crystal & symmetry & case & functional & result \\
\hline
InNi2Sb & #4 & at 12 GPa & DFT-PBEsol & lattice parameter a 4.825 Å; b 4.932 Å; c-axis length 4.954 Å; density 10.01 g/cm3; average nearest-neighbor distance 2.518 Å; shortest Sb–neighbor distance in the first coordination shell 2.483 Å \\
K3MoF6 & Fm-3m & at 15 GPa & DFT-r2SCAN & calculated band gap E_g 2.57 eV \\